We ran r2SCAN on the 14 non-hydroxyl O atoms (those within 4 Å of the defect) at interstitial H (charge +1; as a hydroxyl; nearest metals Ga at 2.4 Å, In at 2.6 Å, In at 2.8 Å, Zn at 2.9 Å and Ga at 3.1 Å) in a-InGaZnO$_{4}$ (cooling rate 270 K/ps) (remark: not checked against measurements; a learned potential made the glass; without the cell's charged background, about 0.2 eV higher per unit of positive charge) and found that its site-averaged initial-state O 1s CLBE shift relative to the same sites without the defect is 0.14 eV.
We ran r2SCAN on nitrogen incorporated in place of oxygen in the amorphous In$_{2}$O$_{3}$ network (O site, host d(O–In) = 2.12, 2.12, 2.18, 2.25 Å, E$_{F}$ = E$_{CBM}$, μ = ½E(N$_{2}$) and ½E(O$_{2}$)) (remark: a learned potential made the glass; not checked against measurements, and a related check on crystals missed; one site in one model) and found that its formation energy in charge state +1 is 5.35 eV and its formation energy in charge state -1 is 4.32 eV.
When an In atom (neighbours O at 2.05, 2.21, 2.24 and 2.30 Å; H at 1.72 Å; nearest metal Zn at 3.02 Å; 1.72 Å from the defect) at an O vacancy holding two H (charge 0; as two H on metals; the missing O was bonded to 1 In, 1 Ga and 2 Zn; nearest metals Ga at 1.8 Å, Zn at 1.8 Å, Zn at 2.5 Å, In at 2.9 Å and Zn at 3.5 Å) in amorphous In-Ga-Zn oxide (In:Ga:Zn = 1:3:6) is calculated with r2SCAN (remark: such values missed their lab check, which had only other elements; a learned potential made the glass; includes a lasting rearrangement of the glass), the C_Q(¹¹⁵In) is -566 MHz and the η (EFG) is 0.70.
We ran rev-vdW-DF2//r2SCAN+rVV10 on the HI adsorption complex on OH-covered amorphous HfO$_{2}$, with 6.7 OH groups/nm² (coverage 0.84 per nm², reacted: split into I (on Hf) and H (on O), 1 I-H bond opened) (remark: not checked against measurements; one small patch, and a learned potential made the glass; other products may be lower) and found that its E$_{ads}$ for reactive adsorption from the gas phase (negative if exothermic) is -1.23 eV.
We ran HSE06-D3(BJ)//r2SCAN+rVV10 on the reaction H* + H* → H2(g) (recombinative desorption) at the two atoms of one dimer (Ge-H and Ge-H) on otherwise clean Si(001)-2×1, with its top layer of Ge (2.36 nm² cell) (remark: r2SCAN+rVV10 missed its lab check on barriers; a higher saddle may lie on the way; other bonds change too; the surface rearranged as it relaxed) and found that its energy barrier is 2.02 eV and its E$_{a}$,rev (from adsorbed products) is 0.88 eV.
When a copper dopant on a silicon site ($\mathrm{Cu_{Si}}$) in 3C-silicon carbide (ground-state configuration in each charge state) is calculated with HSE06 (remark: the spin is unsure; not checked against measurements), the formation energy relative to the unstrained crystal at -1.5% hydrostatic volume strain, charge -1, Fermi energy at the valence band edge is 84 meV, the formation energy relative to the unstrained crystal at +1.5% hydrostatic volume strain, charge -1, Fermi energy at the valence band edge is -84 meV, the formation energy relative to the unstrained crystal at -2% biaxial strain in the (001) plane, most stable orientation, defect charge -1, Fermi energy at the valence band edge is -102 meV, the formation energy relative to the unstrained crystal at +2% biaxial strain in the (001) plane, most stable orientation, defect charge -1, Fermi energy at the valence band edge is -391 meV and the ΔE$_{form}$ (-1% strain, uniaxial stress ∥ [110], q = -1, E$_{F}$ at VBM, most stable orientation) is -63 meV.
When the step in which adsorbed Rh(C$_{2}$H$_{5}$)F$_{5}$ and adsorbed H react to give adsorbed RhF$_{5}$ and adsorbed C$_{2}$H$_{6}$ on Rh(111) is calculated with r2SCAN+rVV10//rev-vdW-DF2 (remark: this method puts whole depositions too far uphill; the energy of spin polarization is rev-vdW-DF2's; the slab's lower magnetic state isn't used), the reaction energy at infinite separation of the adsorbed species is -0.65 eV.
When a Zn atom (neighbours O at 1.89, 1.95, 1.98 and 2.22 Å; nearest metal In at 3.14 Å) in non-crystalline In–Ga–Zn oxide with [In]:[Ga]:[Zn] = 2:2:1 (defect-free, melt-quenched sample 2) is calculated with LAK ΔSCF on r2SCAN geometries (remark: not checked against measurements; a learned potential made the glass), the XPS chemical shift ΔE$_{b}$ of the Zn 2p level relative to its mean in the defect-free film is -0.17 eV.